First-principles data

| Compound | Symmetry | System | Theory | Remark | Result | lab value |
|---|---|---|---|---|---|---|
| Cd₇S₅SeTe | R3m, No. 160 | - | LDA | - | electronic DOS in a window of about ±0.4 eV centered on the Fermi energy 0.157 states/eV per atom | - |
| CrO₂Sn | P6₃/mmc, No. 194 | +1.5% biaxial strain parallel to (112̄0) | PBEsol | - | magnetic moment 0.73 Bohr magnetons per atom | - |
| Au | - | - | HSE12s | - | calculated energy gap 0.00 eV | band gap = 0 eV (a metal, no gap) |
| As₂K₂MgZn | P4̄m2, No. 115 | - | PBEsol | - | c33 38.93 GPa; c44 14.90 GPa; ν_VRH 0.226; longitudinal wave velocity of the polycrystalline aggregate 3.967 km s⁻¹; v_t (polycrystal) 2.361 km s⁻¹; θ_D^el 266.4 K | - |
| Cu₂FePt | P4mm, No. 99 | in the FeNiCu₂ lattice | PBEsol+DMFT | - | calculated energy gap 0.00 eV | - |
| C₃In₄ | R3̄m, No. 166 | - | LDA | - | formation energy per atom 1.05 eV per atom | - |
| CoMn₂Zn | P4mm, No. 99 | - | HSEsol | - | magnetic moment 2.48 Bohr magnetons per atom | - |
| HfNiSi₃Zr | Amm2, No. 38 | in the HfTiNiSi₃ lattice | PBEsol | - | lowest Γ-point phonon frequency excluding acoustic modes (imaginary reported as negative) 128.1 cm-1 | - |
| ordered CuBr₁.₅Cl₀.₅ | Pm, No. 6 | - | rVV10 | - | density 4.511 g/cm³; nearest-neighbor distance averaged over all atoms 2.406 Å; cell length a 6.815 Å; cell parameter along the b axis 3.480 Å; unit-cell edge length c 7.004 Å; lattice parameter β (conventional cell) 117.0 ° | - |
| NaO₆Pb₂Sc | R3, No. 146 | under biaxial strain of +1% in the (101̄0) plane, other dimensions fixed | HSE06 | - | calculated smallest direct gap 1.916 eV | - |
| BaCu2O4 | I41/a | - | PBEsol | doubtful | reciprocal of the direction-averaged inverse hole effective mass 3.452 m_0 | - |
| TiNiSi | P4/nmm | - | rMS-RPBEl | - | electronic DOS in a window of about ±0.2 eV centered on the Fermi energy 0.538 states/eV per atom | - |
| AgGaHg₂Te₄ | I4̄2m, No. 121 | -1.2% biaxial strain parallel to (001) | HSE06 | - | calculated smallest direct gap 0.560 eV; strain energy per atom 1.424 meV per atom; average in-plane stress (tensile positive) -0.562 GPa | - |
| YZn₂ | P6̄2m, No. 189 | - | SCAN+rVV10 | - | electronic DOS in a window of about ±0.2 eV centered on the Fermi energy 0.680 states/eV per atom | - |
| GaN₂SnTi₄ | P6̄m2, No. 187 | - | WC | - | electronic DOS in a window of about ±0.2 eV centered on the Fermi energy 0.552 states/eV per atom | - |
| F₆PdTl₂ | Fm3̄m, No. 225 | uniaxially strained by -2.25% along [110] | LDA | - | calculated smallest direct gap 1.211 eV | - |